Calculated properties

NaCl-type magnesium telluride(001) slab, d_slab = 9.0 Å
functional: PBE+D3
computed band gap: 0.5 eV
experiment: bulk MgTe (phase not stated): band gap 3.49 eV

silicon dicarbide (SiC2) [No. 164], (11-20) facet, d_slab = 5.8 Å
functional: RPBE
computed band gap: 0.0 eV